First-principles data

According to rev-vdW-DF2, orthorhombic W$_{3}$SnSe$_{4}$Te$_{4}$ (space group Pmm2, orthorhombic) has a density of states N(E) averaged over approximately E$_{F}$ ± 0.4 eV of 0.291 states/eV per atom.

At the LDA level, tetragonal lanthanum rhodium lead silicide (La$_{4}$Rh$_{4}$PbSi$_{3}$) (space group I4mm, tetragonal) shows a density of states N(E) averaged over approximately E$_{F}$ ± 0.4 eV of 0.922 states/eV per atom.

At the LDA level, Y2Ag4GaSi3 (space group Amm2) shows a density of states N(E) averaged over approximately E$_{F}$ ± 0.4 eV of 0.272 states/eV per atom.

At the r2SCAN level, monoclinic intermetallic La$_{4}$Al$_{3}$Ga (space group Cm, monoclinic) shows a density of states N(E) averaged over approximately E$_{F}$ ± 0.4 eV of 0.975 states/eV per atom and a highest zone-center phonon frequency of the computed cell of 314.3 cm^-1.